With LAK, we obtain for the (100) surface plane of PbSn4Se5 in C2/m, No. 12 (6.1 Å film) (remark: doubtful: the cells may differ in a second way, such as a distortion that only some of them made, so their differences needn't come from the stated change) a calculated smallest direct gap of 0.995 eV.

With HSE12s+SOC, we obtain for the (001) surface plane of PtNiZn3 in C2/c, No. 15 (8.6 Å film) a work function of 4.72 eV.

With r2SCAN, we obtain for the (001) surface plane of PtCu in I41/amd, No. 141 (9.5 Å film) a work function of 5.40 eV.

Calculations on Pd substituting for Cu (next to 12 Co, 3 Cu and 1 Nb) in TiNbCo8Cu2 in Cm (1 in 6) with r2SCAN+rVV10 (remark: doubtful) yield a density of states within about 0.4 eV of the Fermi level of 0.976 states/eV per atom, a spin polarisation near the Fermi level of -45.10 %, a net spin moment of the cell of 35.74 μB and a largest spin moment on one atom of 1.979 μB.

Calculations on a Cd-on-Ga substitution (Cd_Ga) (site 5 of 6) in Ga6AlP5As2 in P1, No. 1 (1 in 12) with HSE06 yield a calculated widest gap near the Fermi level of 1.943 eV and a calculated gap between filled and empty levels of 0.000 eV.

With PBEsol, we obtain for In5N4P in R3m, No. 160 an elastic Debye temperature of 323.0 K.

With r2SCAN, we obtain for the (11-20) surface of CsGeBiBr6 in P312 (7.3 Å film) a surface energy of 0.07 J/m².

Calculations on the (100) surface plane of Au4InSi in P-1, No. 2 (13.4 Å film) with LDA (remark: doubtful: the cells may differ in a second way, such as a distortion that only some of them made, so their differences needn't come from the stated change) yield a work function of 4.65 eV.

With HSE06, we obtain for a (101) film of Hf3Si2 (about 8 Å thick) a density of states within about 0.2 eV of the Fermi level of 0.538 states/eV per atom.

Calculations on an I-on-Te substitution (I_Te) (site 1 of 3) in ZrTe3 in P21/m, No. 11 (1 in 24) with rev-vdW-DF2 (remark: doubtful: it includes the strain energy of another functional's geometry) yield a substitution energy of -0.41 eV.

With HSEsol, we obtain for the (100) surface plane of Ir2CoNi in I-4m2, No. 119 (3.6 Å film) a density of states within about 0.2 eV of the Fermi level of 0.530 states/eV per atom, a spin polarisation near the Fermi level of -13.27 % and a largest spin moment on one atom of 2.219 μB.

With r2SCAN+SOC, we obtain for AgPtAu2Al4 in P21, No. 4 (remark: doubtful: it includes the strain energy of another functional's geometry) an energy of mixing from AgAuAl2 and PtAuAl2 in the P-1 structure of -9.122 meV/atom.

With HSE06, we obtain for a Na-on-Pt substitution (Na_Pt) in 1T-PtS2 (1 in 9) (remark: doubtful) a net spin moment of the cell of 0.000 μB and a largest spin moment on one atom of 0.000 μB.

With PET-MAD-S 1.6 (machine-learned potential), we obtain for a Br-on-S substitution (Br_S) in 3R beta-CuCNS in R3m, No. 160 (1 in 8) a substitution energy of 1.77 eV.

Calculations on ordered ScVGe0.5Si0.5 in P4mm, No. 99 with HISS yield a density of states within about 0.4 eV of the Fermi level of 0.405 states/eV per atom, a spin polarisation near the Fermi level of 41.41 % and a largest spin moment on one atom of 0.212 μB.

Calculations on CuSbSTe in C2/m with r2SCAN+D3(BJ) yield an electron effective mass of 0.10 electron masses.